| crystal | space group | case | functional | remark | result |
|---|---|---|---|---|---|
| monoclinic Sc₃In₂AlN₆ | P2/m | neutral In vacancy defect, 24-atom simulation cell | LDA | - | computed maximum gap around the Fermi energy 0.916 eV; computed energy separation between the highest filled and lowest empty states 0.000 eV |
| triclinic Ba₂Al₃ | P1̄ | neutral Al vacancy defect (site 1 of 2), barium-rich, 30 atoms/cell | HSE06 | doubtful: it includes the strain energy of another functional's geometry | formation enthalpy 0.55 eV |
| Fr3TeSe | P-6 | neutral Se vacancy, 30-atom cell | HSE06 | - | computed maximum gap around the Fermi energy 2.016 eV; computed energy separation between the highest filled and lowest empty states 2.016 eV |
| (101̄1) trigonal Na₂ThAs₂ surface | P3̄m1 | 17.2-Å-thick slab | HISS | - | computed min. direct gap 0.749 eV |
| orthorhombic V₃Cr₂W₃ | Fmmm | - | mBEEF | doubtful: it includes the strain energy of another functional's geometry | mixing enthalpy with respect to Im3̄m V₃W₅ and Im3̄m V₃Cr₅ 49.34 meV atom⁻¹ |
| (110) tetragonal TiPt₂Al surface | P4/mmm | 4.0-Å-thick slab | HSE06 | - | electronic DOS in a window of about ±0.2 eV centered on the Fermi energy 0.471 states/eV per atom |
| trigonal TiPd₇Cu₄ | P3̄m1 | - | LDA | - | electronic DOS in a window of about ±0.4 eV centered on the Fermi energy 0.656 states/eV per atom |
| trigonal HfPtS₂Se₂ | P3̄m1 | neutral Hf antisite on the Pt site, 24-atom simulation cell | r²SCAN+rVV10 | - | average nearest-neighbor outward relaxation at the defect site 0.152 Å; maximum atomic displacement in the host lattice 0.273 Å |
| orthorhombic TaNi₅ | Cmmm | Ti at the Ta position, substitution level 1/6 | r2SCAN | - | electronic DOS in a window of about ±0.4 eV centered on the Fermi energy 0.911 states/eV per atom |
| SnGe6Si | P3m1 | Bi substituting for Ge (site 8 of 12), 1 in 36 | PBEsol | - | computed energy separation between the highest filled and lowest empty states 0.000 eV |
| cubic Ti₇Al | Fm3̄m | neutral Ti vacancy defect (next to 12 Ti), 32-atom simulation cell | PBEsol | - | electronic DOS in a window of about ±0.4 eV centered on the Fermi energy 1.425 states/eV per atom |
| NaZrS2 | R-3m | (11-20) surface, 7.2 Å film | LDA | doubtful: it includes the strain energy of another functional's geometry | surface energy σ 0.94 J/m^2 |
| tetragonal Rh₈Ni | I4/mmm | - | HSE06 | - | electronic DOS in a window of about ±0.2 eV centered on the Fermi energy 1.079 states/eV per atom |
| cubic Zr₆AuAg | Pm3̄ | Zn at the Ag position, substitution level 1/4 | BEEF-vdW | - | electronic DOS in a window of about ±0.4 eV centered on the Fermi energy 1.128 states/eV per atom |
| (100) tetragonal CaCu₂Zn₂ surface | I4/mmm | 4.1-Å-thick slab | PBEsol | - | workfunction 3.63 eV |
| tetragonal K₅PdO₂Br | P4/mmm | Ca at the K position (10-fold site), substitution level 1/20 | PBEsol | - | substitution energy -0.69 eV |